compound & space group & case & functional & remark & calculated widest gap near the Fermi level [eV] & experiment \\
\hline
MgZn$_{6}$Se$_{5}$Te$_{2}$ & R3m & neutral vacancy on the Zn sublattice (site 2 of 6), simulation box of 42 atoms & AM05 & doubtful & 0.250 & - \\
2H-ScCuO2 & P63/mmc & Fe substituting for Sc, 1 in 8 & PBEsol & doubtful & 0.987 & undoped ScCuO2 (phase not stated): optical gap 3.3 eV \\